A Ga atom (bonded to 4 O; 3.23 Å from the defect) at an O vacancy holding one H (charge -1; as H on metal; the missing O was bonded to 3 In and 1 Zn; nearest metals In at 1.8 Å, In at 2.1 Å, Zn at 2.2 Å, In at 2.3 Å and Ga at 3.2 Å) in amorphous InGaZnO_x (In/Ga/Zn molar ratio 2/1/1) was studied in DFT-r2SCAN (remark: not checked against measurements; a learned potential made the glass; it may ionize in a larger cell; metals trap two of the electrons, and in HSE06 such forms are almost never as stable as charge +1; without the cell's charged background, about 0.2 eV higher per unit of positive charge; with the core hole its sign may differ), where its initial-state Ga 1s binding-energy shift (relative to its element's mean in the defect-free film) equals 0.09 eV and its initial-state Ga 1s binding-energy shift (relative to the same atom without the defect) equals 0.04 eV.

Within DFT-r2SCAN, a Ga atom (bonded to 4 O; 3.05 Å from the defect) at an O vacancy with one H 4.1 Å away (charge +1; as H on metal; the missing O was bonded to 2 Ga and 1 Zn; the metals nearest to the vacant site are Zn at 2.0 Å, Ga at 2.5 Å, Ga at 3.3 Å, In at 3.6 Å and In at 3.7 Å) in low-density amorphous InGaZnO4 (4.75 g/cm³) (remark: not checked against measurements; a learned potential made the glass; includes a lasting rearrangement of the glass; without the cell's charged background, about 0.2 eV higher per unit of positive charge; with the core hole its sign may differ) is found to have an initial-state Ga 1s binding-energy shift (relative to its element's mean in the defect-free film) of 0.03 eV and an initial-state Ga 1s binding-energy shift (relative to the same atom without the defect) of -0.35 eV.

Within DFT-r2SCAN, a Ga atom (bonded to 4 O; 3.60 Å from the defect) (the higher in shift of 2 such) at an O vacancy holding one H (charge +1; as H on metal; the missing O was bonded to 1 Ga and 3 Zn; nearest metals Ga at 1.8 Å, Zn at 2.3 Å, Zn at 2.4 Å, Zn at 2.5 Å and Zn at 3.6 Å) in amorphous Ga-Zn oxide (Ga:Zn = 1:2) (remark: not checked against measurements; a learned potential made the glass; without the cell's charged background, about 0.2 eV higher per unit of positive charge; with the core hole its sign may differ) is found to have an initial-state Ga 1s binding-energy shift (relative to its element's mean in the defect-free film) of 0.36 eV and an initial-state Ga 1s binding-energy shift (relative to the same atom without the defect) of -0.15 eV.

Within DFT-r2SCAN, a Ga atom (bonded to 4 O; 2.98 Å from the defect) at an O vacancy (charge 0; the missing O was bonded to 3 Ga; nearest metals Ga at 1.3 Å, Ga at 1.4 Å, Ga at 3.0 Å, Ga at 3.2 Å and Ga at 3.5 Å) in a-GaZnO (Ga:Zn = 5:1) (remark: not checked against measurements; a learned potential made the glass; includes a lasting rearrangement of the glass; with the core hole its sign may differ) is found to have an initial-state Ga 1s binding-energy shift (relative to its element's mean in the defect-free film) of 0.71 eV and an initial-state Ga 1s binding-energy shift (relative to the same atom without the defect) of 0.09 eV.

Within DFT-r2SCAN, a Ga atom (neighbours O at 1.83, 1.97, 1.99, 2.00, 2.08 and 2.26 Å; nearest metal Ga at 2.83 Å; 2.69 Å from the defect) at interstitial H (charge +1; as a hydroxyl; nearest metals Ga at 2.4 Å, Ga at 2.6 Å, Ga at 2.7 Å, In at 2.8 Å and In at 2.9 Å) in a-InGaO (In:Ga = 1:5) (remark: not checked against measurements; a learned potential made the glass; without the cell's charged background, about 0.2 eV higher per unit of positive charge; with the core hole its sign may differ) is found to have an initial-state Ga 1s binding-energy shift (relative to its element's mean in the defect-free film) of -0.01 eV and an initial-state Ga 1s binding-energy shift (relative to the same atom without the defect) of 0.26 eV.

A Ga atom (bonded to 4 O; 3.48 Å from the defect) at an O vacancy holding one H (charge +1; as H on metal; the missing O was bonded to 1 In and 2 Ga; nearest metals Ga at 1.8 Å, Ga at 2.2 Å, In at 3.3 Å, In at 3.4 Å and Ga at 3.5 Å) in amorphous InGaZnO_x (In/Ga/Zn molar ratio 1/2/1) was studied in DFT-r2SCAN (remark: not checked against measurements; a learned potential made the glass; without the cell's charged background, about 0.2 eV higher per unit of positive charge; with the core hole its sign may differ), where its initial-state Ga 1s binding-energy shift (relative to its element's mean in the defect-free film) equals 0.06 eV and its initial-state Ga 1s binding-energy shift (relative to the same atom without the defect) equals -0.19 eV.

Within DFT-r2SCAN, a Ga atom (neighbours O at 1.83, 1.87, 1.88 and 1.88 Å; nearest metal In at 3.07 Å; 2.28 Å from the defect) at an O vacancy (charge +2; the missing O was bonded to 2 In and 2 Ga; nearest metals Ga at 2.3 Å, Ga at 2.3 Å, In at 2.4 Å, In at 2.4 Å and In at 3.6 Å) in a-InGaO (In:Ga = 2:1) (remark: not checked against measurements; a learned potential made the glass; without the cell's charged background, about 0.2 eV higher per unit of positive charge; with the core hole its sign may differ) is found to have an initial-state Ga 1s binding-energy shift (relative to its element's mean in the defect-free film) of 0.56 eV and an initial-state Ga 1s binding-energy shift (relative to the same atom without the defect) of 0.48 eV.

Within DFT-r2SCAN, a Ga atom (with a share of the trapped electrons; neighbours O at 1.88, 1.92 and 2.06 Å; nearest metal Zn at 2.41 Å; 2.23 Å from the defect) at an O vacancy (charge 0; the missing O was bonded to 2 Ga and 2 Zn; nearest metals Zn at 2.1 Å, Ga at 2.2 Å, Ga at 2.2 Å, Zn at 2.3 Å and Ga at 3.5 Å) in a-GaZnO (Ga:Zn = 2:1) (remark: not checked against measurements; a learned potential made the glass; with the core hole its sign may differ) is found to have an initial-state Ga 1s binding-energy shift (relative to its element's mean in the defect-free film) of -0.29 eV and an initial-state Ga 1s binding-energy shift (relative to the same atom without the defect) of -0.41 eV.

Within DFT-r2SCAN, a Ga atom (bonded to 4 O; 3.62 Å from the defect) at an O vacancy holding one H (charge +1; as H on metal; the missing O was bonded to 1 In and 2 Ga; nearest metals Ga at 1.6 Å, In at 2.2 Å, Ga at 2.8 Å, In at 3.4 Å and Ga at 3.6 Å) in a-InGaO (In:Ga = 1:1) (remark: not checked against measurements; a learned potential made the glass; includes a lasting rearrangement of the glass; without the cell's charged background, about 0.2 eV higher per unit of positive charge; with the core hole its sign may differ) is found to have an initial-state Ga 1s binding-energy shift (relative to its element's mean in the defect-free film) of 0.21 eV and an initial-state Ga 1s binding-energy shift (relative to the same atom without the defect) of 0.22 eV.

Within DFT-r2SCAN, a Ga atom (bonded to 4 O; to 5 O without the defect; 3.27 Å from the defect) at interstitial H (charge -1; as H on metal; nearest metals Ga at 1.5 Å, Ga at 2.8 Å, Ga at 3.0 Å, Ga at 3.3 Å and In at 3.4 Å) in amorphous In-Ga oxide (In:Ga = 1:2) (remark: not checked against measurements; a learned potential made the glass; usually not the lowest form at this charge; without the cell's charged background, about 0.2 eV higher per unit of positive charge; with the core hole its sign may differ) is found to have an initial-state Ga 1s binding-energy shift (relative to its element's mean in the defect-free film) of 0.02 eV and an initial-state Ga 1s binding-energy shift (relative to the same atom without the defect) of -0.07 eV.

Within DFT-r2SCAN, a Ga atom (bonded to 4 O; 3.81 Å from the defect) at an O vacancy (charge 0; the missing O was bonded to 3 In and 1 Zn; nearest metals In at 1.7 Å, Zn at 1.8 Å, In at 2.1 Å, In at 2.6 Å and Zn at 3.5 Å) in amorphous InGaZnO_x (In/Ga/Zn molar ratio 2/1/2) (remark: not checked against measurements; a learned potential made the glass; with the core hole its sign may differ) is found to have an initial-state Ga 1s binding-energy shift (relative to its element's mean in the defect-free film) of 0.26 eV and an initial-state Ga 1s binding-energy shift (relative to the same atom without the defect) of 0.18 eV.

A Ga atom (bonded to 4 O; 3.68 Å from the defect) at an O vacancy holding one H (charge -1; as H on metal; the missing O was bonded to 1 Ga and 3 Zn; nearest metals Ga at 1.6 Å, Zn at 1.8 Å, Zn at 2.1 Å, Zn at 2.7 Å and Ga at 3.2 Å) in amorphous Ga-Zn oxide (Ga:Zn = 1:5) was studied in DFT-r2SCAN (remark: not checked against measurements; a learned potential made the glass; metals trap two of the electrons, and in HSE06 such forms are almost never as stable as charge +1; without the cell's charged background, about 0.2 eV higher per unit of positive charge; with the core hole its sign may differ), where its initial-state Ga 1s binding-energy shift (relative to its element's mean in the defect-free film) equals 0.10 eV and its initial-state Ga 1s binding-energy shift (relative to the same atom without the defect) equals 0.11 eV.

A Ga atom (neighbours O at 1.79, 1.80, 1.83 and 1.95 Å; nearest metal In at 3.02 Å; 2.36 Å from the defect) at interstitial H (charge +1; as a hydroxyl; nearest metals Ga at 2.4 Å, In at 2.5 Å, In at 2.8 Å, In at 2.9 Å and In at 3.0 Å) in amorphous InGaZnO_x (In/Ga/Zn molar ratio 3/2/1) was studied in DFT-r2SCAN (remark: not checked against measurements; a learned potential made the glass; without the cell's charged background, about 0.2 eV higher per unit of positive charge; with the core hole its sign may differ), where its initial-state Ga 1s binding-energy shift (relative to its element's mean in the defect-free film) equals 0.22 eV and its initial-state Ga 1s binding-energy shift (relative to the same atom without the defect) equals 0.49 eV.

Within DFT-r2SCAN, a Ga atom (bonded to 4 O; 3.96 Å from the defect) at an O vacancy (charge 0; the missing O was bonded to 3 In; nearest metals In at 1.5 Å, In at 2.3 Å, In at 2.8 Å, In at 3.8 Å and In at 3.9 Å) in amorphous InGaZnO_x (In/Ga/Zn molar ratio 4/1/1) (remark: not checked against measurements; a learned potential made the glass; includes a lasting rearrangement of the glass; with the core hole its sign may differ) is found to have an initial-state Ga 1s binding-energy shift (relative to its element's mean in the defect-free film) of -0.20 eV and an initial-state Ga 1s binding-energy shift (relative to the same atom without the defect) of -0.33 eV.

A Ga atom (bonded to 4 O; 3.73 Å from the defect) at an O vacancy (charge 0; the missing O was bonded to 1 In and 2 Ga; nearest metals Ga at 1.7 Å, Ga at 1.8 Å, In at 2.6 Å, In at 3.2 Å and Zn at 3.5 Å) in amorphous InGaZnO_x (In/Ga/Zn molar ratio 2/3/1) was studied in DFT-r2SCAN (remark: not checked against measurements; a learned potential made the glass; with the core hole its sign may differ), where its initial-state Ga 1s binding-energy shift (relative to its element's mean in the defect-free film) equals 0.03 eV and its initial-state Ga 1s binding-energy shift (relative to the same atom without the defect) equals 0.00 eV.

Within DFT-r2SCAN, a Ga atom (bonded to 5 O; to 4 O without the defect; 2.79 Å from the defect) at an O vacancy holding one H (charge +1; as H on metal; the missing O was bonded to 3 Ga; nearest metals Ga at 1.6 Å, Ga at 2.8 Å, Ga at 3.0 Å, Ga at 3.1 Å and Ga at 3.3 Å) in Ga2O3 in the amorphous phase (remark: not checked against measurements; a learned potential made the glass; without the cell's charged background, about 0.2 eV higher per unit of positive charge; with the core hole its sign may differ) is found to have an initial-state Ga 1s binding-energy shift (relative to its element's mean in the defect-free film) of 0.20 eV and an initial-state Ga 1s binding-energy shift (relative to the same atom without the defect) of 0.09 eV.

A Ga atom (bonded to 5 O; to 4 O without the defect; 3.96 Å from the defect) at an O vacancy (charge 0; the missing O was bonded to 2 Ga and 1 Zn; nearest metals Ga at 1.5 Å, Ga at 1.7 Å, Zn at 2.5 Å, Ga at 3.5 Å and Ga at 3.8 Å) in a-GaZnO (Ga:Zn = 1:1) was studied in DFT-r2SCAN (remark: not checked against measurements; a learned potential made the glass; with the core hole its sign may differ), where its initial-state Ga 1s binding-energy shift (relative to its element's mean in the defect-free film) equals 0.11 eV and its initial-state Ga 1s binding-energy shift (relative to the same atom without the defect) equals 0.06 eV.

Within DFT-r2SCAN, a Ga atom (neighbours O at 1.81, 1.86, 1.87 and 1.88 Å; nearest metal Ga at 3.06 Å; 2.45 Å from the defect) at interstitial H (charge +1; as a hydroxyl; nearest metals Ga at 2.5 Å, Zn at 2.6 Å, Ga at 2.7 Å, In at 2.7 Å and In at 2.8 Å) in amorphous InGaZnO_x (In/Ga/Zn molar ratio 1/1/2) (remark: not checked against measurements; a learned potential made the glass; includes a lasting rearrangement of the glass; without the cell's charged background, about 0.2 eV higher per unit of positive charge; with the core hole its sign may differ) is found to have an initial-state Ga 1s binding-energy shift (relative to its element's mean in the defect-free film) of 0.42 eV and an initial-state Ga 1s binding-energy shift (relative to the same atom without the defect) of 0.48 eV.

Within DFT-r2SCAN, a Ga atom (bonded to 5 O; 3.62 Å from the defect) at an O vacancy (charge 0; the missing O was bonded to 1 In and 2 Zn; nearest metals Zn at 1.2 Å, In at 1.8 Å, Zn at 2.5 Å, Zn at 3.3 Å and Zn at 3.3 Å) in amorphous InGaZnO_x (In/Ga/Zn molar ratio 2/1/3) (remark: not checked against measurements; a learned potential made the glass; with the core hole its sign may differ) is found to have an initial-state Ga 1s binding-energy shift (relative to its element's mean in the defect-free film) of 0.24 eV and an initial-state Ga 1s binding-energy shift (relative to the same atom without the defect) of 0.07 eV.

A Ga atom (with a share of the trapped electrons; neighbours O at 1.85, 1.91 and 1.92 Å; nearest metal Ga at 2.37 Å; 1.66 Å from the defect) at an O vacancy holding one H (charge -1; as H on metal; the missing O was bonded to 3 Ga; nearest metals Ga at 1.7 Å, Ga at 1.7 Å, Ga at 1.7 Å, Ga at 3.5 Å and Ga at 3.7 Å) in amorphous InGaZnO_x (In/Ga/Zn molar ratio 1/4/1) was studied in DFT-r2SCAN (remark: not checked against measurements; a learned potential made the glass; metals trap two of the electrons, and in HSE06 such forms are almost never as stable as charge +1; without the cell's charged background, about 0.2 eV higher per unit of positive charge; with the core hole its sign may differ), where its initial-state Ga 1s binding-energy shift (relative to its element's mean in the defect-free film) equals -0.18 eV and its initial-state Ga 1s binding-energy shift (relative to the same atom without the defect) equals -0.02 eV.

A Ga atom (bonded to 4 O; 3.24 Å from the defect) at an O vacancy holding one H (charge -1; as H on metal; the missing O was bonded to 1 Ga and 3 Zn; nearest metals Zn at 1.7 Å, Ga at 1.8 Å, Zn at 2.1 Å, Zn at 2.1 Å and Ga at 3.4 Å) in amorphous InGaZnO_x (In/Ga/Zn molar ratio 1/3/6) was studied in DFT-r2SCAN (remark: not checked against measurements; a learned potential made the glass; it may ionize in a larger cell; metals trap two of the electrons, and in HSE06 such forms are almost never as stable as charge +1; without the cell's charged background, about 0.2 eV higher per unit of positive charge; with the core hole its sign may differ), where its initial-state Ga 1s binding-energy shift (relative to its element's mean in the defect-free film) equals -0.03 eV and its initial-state Ga 1s binding-energy shift (relative to the same atom without the defect) equals -0.04 eV.

A Ga atom (bonded to 4 O; 3.96 Å from the defect) at an O vacancy with one H 3.0 Å away (charge -1; as H on metal; the missing O was bonded to 1 In and 2 Zn; the metals nearest to the vacant site are In at 1.5 Å, Zn at 1.7 Å, Zn at 2.6 Å, Ga at 3.1 Å and Zn at 3.1 Å) in amorphous InGaZnO_x (In/Ga/Zn molar ratio 1/1/4) was studied in DFT-r2SCAN (remark: not checked against measurements; a learned potential made the glass; metals trap two of the electrons, and in HSE06 such forms are almost never as stable as charge +1; without the cell's charged background, about 0.2 eV higher per unit of positive charge; with the core hole its sign may differ), where its initial-state Ga 1s binding-energy shift (relative to its element's mean in the defect-free film) equals -0.01 eV and its initial-state Ga 1s binding-energy shift (relative to the same atom without the defect) equals -0.14 eV.